formula, symmetry, theory, remark, result
TaW5Mo4, P4/mmm, r2SCAN meta-GGA, -, G-modulus 137 GPa; Young's modulus 355 GPa; Poisson's ratio (μ) 0.30; mass per unit volume 15.4 g/cc; bulk modulus B 290 GPa; universal elastic anisotropy index 0.10
La3NiC4, C2/m, r2SCAN meta-GGA, -, single-crystal elastic constant C44 52.4 GPa; single-crystal elastic constant C55 35.2 GPa; single-crystal elastic constant C66 8.2 GPa; single-crystal elastic constant C15 -31.1 GPa; single-crystal elastic constant C25 3.7 GPa; single-crystal elastic constant C35 12.8 GPa
InGeS3, "P-31m, no. 162", r²SCAN+rVV10, -, energy separation between the two highest valence bands 0.37 eV
Na4Y3VO8, "C2/m, no. 12", HSE06 hybrid DFT, -, calculated electronic band gap 3.19 eV
La3SnS2, "Immm, no. 71", r²SCAN+rVV10, -, avg. Bader charge (La) 1.57 e; avg. Bader charge (Sn) -1.73 e; avg. Bader charge (S) -1.49 e
Cs4PbSn3Cl12, Im-3m, r²SCAN+rVV10, -, centre of gravity of the occupied Sn 5s states with respect to the top of the valence band -6.03 eV; Sn 5p orbital occupancy per atom 1.4; Cl 3p orbital occupancy per atom 5.6; centre of gravity of the occupied Cl 3p states with respect to the top of the valence band -4.22 eV
CaCo3Si2, "P6/mmm, no. 191", r2SCAN meta-GGA, -, mean Ca Bader volume 12.2 Å³; mean Co Bader volume 14.3 Å³; mean Si Bader volume 13.1 Å³
NaCl-type DyS, -, r2SCAN meta-GGA, -, imaginary part of the interband dielectric function at 3 eV 1.1; imaginary part of the interband dielectric function at 5 eV 2.8
Sr3HfRuO7, I4mm, r2SCAN meta-GGA, -, d ln M/d ln V 0.19; bulk modulus B 150 GPa
YRhIr, Imma, r2SCAN meta-GGA, -, DOS(EF) 0.49 per eV per atom
Sr2InSbP, "P2_1/m, no. 11", r²SCAN+rVV10, -, DOS(EF) 0.41 per eV per atom
Rb3LaPm2S6, "C2/m, no. 12", r²SCAN+rVV10 shifted to the HSE06 gap, 4f levels left out, energy at which direct absorption first reaches 1 per micrometre 3.63 eV; calculated onset energy in excess of the band gap Eg 0.38 eV; energy at which direct absorption first reaches 10 per micrometre 3.75 eV; coefficient of direct absorption for 589 nm light 0.00 per μm; ideal solar cell efficiency for a 0.5 μm thick absorber with direct absorption only 0.7 %
BaMg2Zn2Sn2, "R-3m, no. 166", r2SCAN meta-GGA, -, absorption cross section per unit volume of a small sphere in water from 400 to 700 nm 9.2 μm²/μm³; absorption cross section per unit volume of a small sphere in water from 700 to 1350 nm 3.2 μm²/μm³
ZrTiZnIn, "P4mm, no. 99", r2SCAN meta-GGA, -, "bare plasma frequency ωpl 3.64 eV; rms band velocity at the Fermi level 4.14 ×10⁵ m/s; interconnect figure of merit ρλ 16.8 ×10⁻¹⁶ Ω m²; ωp,min 2.46 eV; maximum plasma frequency 4.10 eV; ρ0λ along the best axis 13.6 ×10⁻¹⁶ Ω m²"
Cu3GaAl2Se6, C2, r2SCAN meta-GGA, -, Pugh's ratio B/G 2.24; speed of longitudinal sound waves 4.75 km s⁻¹; transverse speed of sound 2.51 km s⁻¹; Debye sound velocity vD 2.81 km s⁻¹; characteristic Debye temperature Θ 300 K; minimum lattice thermal conductivity 0.70 W/mK
TiNb2Se4S2, R3m, HSE06 hybrid DFT, -, calculated electronic band gap 0.00 eV
Ca3Au2As, "P-3m1, no. 164", r2SCAN meta-GGA, -, formation energy from the elements -0.99 eV atom⁻¹
Pt2AgGe4, "C2/m, no. 12", r2SCAN meta-GGA, -, L* value 81; a* 4; b* coordinate in CIELAB colour space 6; C* (CIELAB color) 7
MnVO4, Cm, HSE06 hybrid DFT, -, calculated electronic band gap 1.98 eV
Ba4VN4, P-1, r2SCAN meta-GGA, -, bulk elastic modulus 38 GPa
KYGe2Cl8, "P-1, no. 2", r²SCAN+rVV10, -, EFG tensor eigenvalue Vzz for K -1.70 ×10²¹ V/m²; asymmetry parameter η of the K EFG tensor 0.24; magnitude of the K quadrupole coupling constant 2.48 MHz; highest pure quadrupole resonance frequency of potassium 1.25 MHz; EFG tensor eigenvalue Vzz for Y -5.11 ×10²¹ V/m²; asymmetry parameter η of the Y EFG tensor 0.59
HfPd2Pt5, "Fmmm, no. 69", r2SCAN meta-GGA, -, G-modulus 80.0 GPa; Young's modulus 216 GPa; Poisson's ratio (μ) 0.35; mass per unit volume 18.2 g/cc; bulk modulus B 235 GPa; universal elastic anisotropy index 0.45
Mg2Cu2Al3, C2/m, r2SCAN meta-GGA, -, magnitude of the Cu quadrupole coupling constant 5.99 MHz; highest pure quadrupole resonance frequency of copper 3.01 MHz
CsTl2Br4, Cmcm, r²SCAN+rVV10, -, EF-referenced center of mass of the occupied Br 4p partial DOS -2.16 eV
SrRu2Al10, "Cmcm, no. 63", r2SCAN meta-GGA, -, imaginary part of the interband dielectric function at 3 eV 20; imaginary part of the interband dielectric function at 5 eV 10
LiCePO, "P4/nmm, no. 129", HSE06 hybrid DFT, -, calculated electronic band gap 0.52 eV
Ag2AuGeTe4, "I-42m, no. 121", r²SCAN+rVV10, -, EFG tensor eigenvalue Vzz for Ag -3.25 ×10²¹ V/m²; asymmetry parameter η of the Ag EFG tensor 0.00; EFG tensor eigenvalue Vzz for Ge -0.21 ×10²¹ V/m²; asymmetry parameter η of the Ge EFG tensor 0.00; magnitude of the Ge quadrupole coupling constant 1.01 MHz; highest pure quadrupole resonance frequency of germanium 0.168 MHz
Ag2SO4, "I-42m, no. 121", r2SCAN meta-GGA, -, pressure derivative of the band gap -43.9 meV/GPa; calculated derivative of the band gap with respect to ln V 1.55 eV; calculated aV (lowest direct gap) 3.57 eV; bulk modulus B 35.2 GPa
Cr3GaC, Pm-3m, r2SCAN meta-GGA, -, mean Cr Bader volume 11.1 Å³; mean Ga Bader volume 17.8 Å³; mean C Bader volume 10.7 Å³
LaPt2Zn, R-3m, r2SCAN meta-GGA, -, avg. Bader charge (La) 1.67 e; avg. Bader charge (Pt) -1.06 e; avg. Bader charge (Zn) 0.46 e
Au8ZnSn2, "C2/m, no. 12", r2SCAN meta-GGA, -, shortest Au–Zn bond length 2.65 Å; shortest Au–Sn bond length 2.80 Å; Au–Au nearest-neighbor distance 2.83 Å
V3W(PO4)6, "P1, no. 1", HSE06 hybrid DFT, -, highest V on-site moment magnitude within atom-centered spheres 0.80 μ_B